DFT results

According to hybrid DFT (HSE06), a Ge vacancy near the SiO2/Si0.75Ge0.25(110) interface (Si0.75Ge0.25 strained to Si) (2.9 angstroms inside the Si0.75Ge0.25 from interface 1, at a site with 1 Ge and 3 Si bonds) (remark: one site in one model; one charge is only metastable; the defect moves or rebonds away from this site; not converged with the cell's size; this method missed its lab check; includes rebonding) has a position of the vertical -3 → -2 level above the top of the valence band of Si0.75Ge0.25 of 1.08 eV and a 1D configuration coordinate offset ΔQ, charge states -2/-3 of 8.7 amu^½ Å.
At the hybrid DFT (HSE06) level, Au on Si's site near the interface of pseudomorphic Si0.75Ge0.25 on Si(001) (2.1 Å into the Si0.75Ge0.25 from interface 1, at a site bonded to 4 Si) (remark: one site in one model; one charge is only metastable) shows a position of the vertical -1 → -2 level above the top of the valence band of Si0.75Ge0.25 of 1.04 eV, a relaxation energy after the vertical transition from charge -1 to -2 of 0.10 eV, a position of the vertical -2 → -1 level above the top of the valence band of Si0.75Ge0.25 of 0.83 eV, a relaxation energy after the vertical transition from charge -2 to -1 of 0.11 eV and a 1D configuration coordinate offset ΔQ, charge states -1/-2 of 1.6 amu^½ Å.